Calculated properties

DD-RSH-CAM gives Mg_Tm in perovskite LaO3Tm (remark: 4f levels left out) a transition level ε(+1/-1) measured from the VBM of 1.82 eV and a transition level ε(+1/-1) measured down from the CBM of 5.93 eV.
hybrid DFT (HSE06) predicts that Mg_Cu in BiCuOSe (bismuth copper oxyselenide) (P4/nmm, tetragonal) has a transition level ε(+1/0) measured from the VBM of 1.13 eV and a donor ionization energy (+1/0) of 0.00 eV.